First-principles data

## ordered BaAuAs0.5Sb0.5 (P-6m2)
MACE-MPA-0 (machine-learned potential) results
lowest optical phonon at the zone centre (negative if imaginary): 47.95 cm⁻¹

## B2 In2 Ru3 (Cmmm)
HSE06 results
lowest optical phonon at the zone centre (negative if imaginary): -39.22 cm⁻¹

## Ag4Zn3 (I4/mmm)
PBEsol results
lowest optical phonon at the zone centre (negative if imaginary): 65.57 cm⁻¹

## SrGa2 (P6/mmm)
MACE-MPA-0 (machine-learned potential) results
lowest optical phonon at the zone centre (negative if imaginary): 85.54 cm⁻¹